Simulation summary

Calculations on a Ga atom (bonded to 4 O at 1.80 to 1.99 Å) in amorphous gallium zinc oxide with an atomic Ga:Zn ratio of 2:1 (defect-free, quenched sample 8) with LAK on r2SCAN geometries (remark: such values missed their lab check; a learned potential made the glass) yield a gallium-71 quadrupolar coupling C_Q of 24.4 MHz.
With r2SCAN with semicore states, we obtain for a Ga atom (bonded to 5 O at 1.83 to 2.22 Å) in amorphous gallium zinc oxide with an atomic Ga:Zn ratio of 1:1 (defect-free, quenched sample 7) (remark: such values missed their lab check; a learned potential made the glass) a gallium-71 quadrupolar coupling C_Q of 24.6 MHz.
Calculations on a Ga atom (bonded to 4 O; to 5 O without the defect; 3.81 Å from the defect) at an O vacancy (charge +2; the missing O was bonded to 4 Ga; nearest metals Ga at 2.2 Å, Ga at 2.3 Å, Ga at 3.1 Å, Ga at 3.1 Å and Ga at 3.1 Å) in amorphous indium gallium oxide with an atomic In:Ga ratio of 1:5 with HSE06 on r2SCAN geometries (remark: such values missed their lab check; a learned potential made the glass; includes a lasting rearrangement of the glass) yield a gallium-71 quadrupolar coupling C_Q of -22.4 MHz.
With r2SCAN with semicore states, we obtain for a Ga atom (bonded to 4 O at 1.80 to 1.88 Å) in amorphous oxide with a metal composition of In:Ga:Zn = 1:1:2 (defect-free, quenched sample 8) (remark: such values missed their lab check; a learned potential made the glass) a gallium-71 quadrupolar coupling C_Q of -12.8 MHz.
Calculations on a Ga atom (bonded to 4 O at 1.79 to 1.91 Å) in a-Ga$_2$O$_3$ (defect-free, quenched sample 8) with r2SCAN with semicore states (remark: such values missed their lab check; a learned potential made the glass) yield a gallium-71 quadrupolar coupling C_Q of 21.5 MHz.
With LAK on r2SCAN geometries, we obtain for a Ga atom (bonded to 4 O; 3.61 Å from the defect) at interstitial H (charge -1; as a hydroxyl; nearest metals In at 2.6 Å, In at 2.6 Å, Zn at 2.8 Å, In at 2.9 Å and Zn at 3.1 Å) in amorphous oxide with a metal composition of In:Ga:Zn = 2:1:2 (remark: such values missed their lab check; a learned potential made the glass; it may ionize in a larger cell; metals trap two of the electrons, and in HSE06 such forms are almost never as stable as charge +1) a gallium-71 quadrupolar coupling C_Q of 29.6 MHz.
With HSE06 on r2SCAN geometries, we obtain for a Ga atom (bonded to 5 O; 3.77 Å from the defect) at an O vacancy holding two H (charge 0; as two H on metals; the missing O was bonded to 3 Ga; nearest metals Ga at 1.8 Å, Ga at 2.1 Å, Ga at 2.2 Å, Ga at 3.1 Å and Zn at 3.4 Å) in amorphous gallium zinc oxide with an atomic Ga:Zn ratio of 5:1 (remark: such values missed their lab check; a learned potential made the glass) a gallium-71 quadrupolar coupling C_Q of -21.6 MHz.
Calculations on a Ga atom (bonded to 4 O; to 5 O without the defect; 2.78 Å from the defect) at interstitial H (charge -1; as a hydroxyl; nearest metals Ga at 2.4 Å, Ga at 2.4 Å, Ga at 2.5 Å, In at 2.6 Å and Ga at 2.8 Å) in amorphous oxide with a metal composition of In:Ga:Zn = 1:4:1 with LAK on r2SCAN geometries (remark: such values missed their lab check; a learned potential made the glass; metals trap two of the electrons, and in HSE06 such forms are almost never as stable as charge +1; includes a lasting rearrangement of the glass) yield a gallium-71 quadrupolar coupling C_Q of -22.3 MHz.